Computed values

compound	symmetry	theory	result
PdGaO2	R-3m	r²SCAN	colour CIELAB (L*) 62; colour CIELAB (a*) 3; colour CIELAB (b*) -5; colour CIELAB (C*) 6
tetragonal Mg2IrAg	P4/mmm	r²SCAN	states at the Fermi level per eV per atom of its element (Ir 5d) 0.39; states at the Fermi level per eV per atom of its element (Ag 4d) 0.041